{"formula": "ordered Cd0.875Hg0.125S", "sg": "P3m1", "case": "V_Cd^{×} (site 4 of 7), 48-atom cell", "xc": "PBEsol+D3(BJ)", "remark": "doubtful: the moment doesn't fit the electron count, so bands are partly filled on this k-mesh", "total spin moment per cell [μB]": 0.804, "maximum site-projected spin moment [μB]": 0.194}
{"formula": "NaH4O2I", "sg": "P-1", "case": "Se substituting for I, 1 in 6", "xc": "DFT-PBEsol", "total spin moment per cell [μB]": 1, "maximum site-projected spin moment [μB]": 0.414}